{"compound": "4H-CSi", "system": "C–P defect pair (C_i–P_C), hexagonal C site, spin moment 1 μB in charge state 0 and 0 μB in charge state -1", "method": "HSE", "remark": "such values missed their lab check", "relaxation energy (charge 0, from the geometry of charge -1) [eV]": 0.42, "Huang Rhys factor (charge 0, from the geometry of charge -1)": 6.9, "effective phonon energy (charge 0, along the 0/-1 configuration coordinate) [meV]": 54, "relaxation energy (charge -1, from the geometry of charge 0) [eV]": 0.37, "Huang Rhys factor (charge -1, from the geometry of charge 0)": 5.9, "effective phonon energy (charge -1, along the 0/-1 configuration coordinate) [meV]": 55}
{"compound": "SiO2(101) (α-cristobalite, single SiOH: 4.9 nm⁻²)", "system": "C atom (in C2H3Cl2HfO2; bonded to 3 H and C) of the adsorbed product of the step O-HfCl3* + AcOH → O-HfCl2(OAc)* + HCl (earlier: HfCl4 binds at O-H and loses Cl as HCl), adsorbate coverage of 0.61 per nm²", "method": "HSE06 ΔSCF on r2SCAN+rVV10 geometries", "remark": "its lab check passed, but had no case like this; the product may have lower forms", "core-level C 1s binding energy (from the vacuum level of the adsorbate-free surface, calibrated to one measured line) [eV]": 291.38}
{"compound": "H/Si0.5Ge0.5(100)-(2×1) at a coverage of one H on each dimer atom", "system": "etch step (*Ge)(*GeH)(*Si)Si(OH) + H2O(g) + H2O(g) → (*Ge)(*Si)Si(OH)2 + *GeH2 + H2O(g) (H2O breaking the Si-Ge dimer bond, with a second H2O as the proton's relay), Si site with initial bond lengths Si–O 1.66 Å, Si–Si 2.36 Å, Si–Ge 2.40 and 2.46 Å, cleavage of the 2.46 Å bond, 1.22 nm² surface cell", "method": "transition-state theory on r2SCAN+rVV10", "remark": "this method missed its lab check on barriers; one random arrangement of the alloy; the saddle may be that of another motion", "log10 of the rate constant of crossing the barrier in s⁻¹ (from the adsorbed state, 25 °C)": -3.6, "log10 of the rate constant of crossing the barrier in s⁻¹ (from the adsorbed state, 250 °C)": 2.7, "log10 of the rate constant of crossing the barrier in s⁻¹ (from the adsorbed state, 600 °C)": 6.1}
{"compound": "monoclinic O2Zr", "system": "N–Ca defect pair (N_O–Ca_Zr), net charge +3, at the O lattice position having 3 Zr atoms 2.05 to 2.16 Å away", "method": "r²SCAN", "remark": "such values missed their lab check", "initial-state O 1s binding-energy shift from the perfect crystal (one atom 4.6 Å from the defect's centre) [eV]": 0.78, "initial-state O 1s binding-energy shift from the perfect crystal (one atom 5.5 Å from the defect's centre) [eV]": 0.88}
{"compound": "Nb-doped HfS2 (P3̅m1), 2.08% Nb_Hf, 3.1×10²⁰ cm⁻³", "system": "bulk layered crystal, periodic array of neutral dopants, at the undoped r2SCAN+rVV10 lattice, site symmetry 2/m, no spin-orbit coupling", "method": "r2SCAN on r2SCAN+rVV10 geometries", "remark": "not checked against measurements; another form is close in energy, and other methods may prefer it", "share of the conduction band edge on Nb [%]": 9.7, "spin splitting of the conduction band edge (minority minus majority) [eV]": -0.097}
{"compound": "amorphous In-Ga-Zn oxide (In:Ga:Zn = 1:4:1)", "system": "Ga atom (neighbours O at 1.89, 1.93, 2.02 and 2.05 Å; H at 1.56 Å; nearest metal Ga at 3.01 Å; 1.56 Å from the defect) at interstitial H (charge -1; as H on metal; nearest metals Ga at 1.6 Å, Zn at 2.7 Å, Ga at 3.1 Å, Ga at 3.2 Å and Zn at 3.3 Å)", "method": "HSE06 on r2SCAN geometries", "remark": "such values missed their lab check; a learned potential made the glass; usually not the lowest form at this charge", "quadrupole coupling C_Q of ⁷¹Ga [MHz]": -32.5, "field-gradient asymmetry η": 0.16}
{"compound": "oxidative addition reaction Ru(CH2CHCH2)2 + CH3OH → RuH(CH2CHCH2)2(CH3O) in the gas phase", "method": "ωB97X-D3(BJ)", "Hirshfeld charge on the Ru in the first reactant [e]": 0.36, "O-H distance (reacting bond in the second reactant) [Å]": 0.96, "O-H Mayer bond order (reacting bond in the second reactant)": 0.98, "Hirshfeld charge on the O in the second reactant [e]": -0.26}
{"compound": "GaP (F-43m) with Si on 6.25% of the P sites (1.5×10²¹ cm⁻³)", "system": "periodic array of neutral dopants, at the undoped r2SCAN lattice, no spin-orbit coupling", "method": "r²SCAN", "remark": "not checked against measurements", "spectral weight kept by the unfolded band (at the Fermi surface) [%]": 69, "share of the band on Si (at the Fermi surface) [%]": 10, "share of the band on the replaced atom before doping (at the Fermi surface) [%]": 4.5}